Calculated properties

## hexagonal NaSb3O8 (P-62m, no. 189)
DFT-r2SCAN results
crystal density: 6.40 g/cm^3
formation energy with respect to competing phases: 181 meV per atom
cohesion energy: 4.04 eV atom⁻¹
N(EF): 0.01 per eV per atom

## orthorhombic MoPO4 (Cmcm, no. 63)
r²SCAN+U results
max. atomic moment: 1.76 μ_B
magnetic polarization J: 0.00 T
FM stabilisation energy against the most favourable competing order: -26 meV per magnetic atom